DFT results

formula & symmetry & theory & volume dependence of the magnetic moment, ∂ln m/∂ln V & bulk modulus [GPa] \\
\hline
hexagonal Fe6BP2 & P-62m, hexagonal & r2SCAN & 1.09 & 199 \\